Computed values

We ran rev-vdW-DF2 on HfTi2Ta3N6 [Pmm2] and found that its mean density of states in a window of roughly ±0.4 eV centred on E_F is 0.422 states/eV per atom.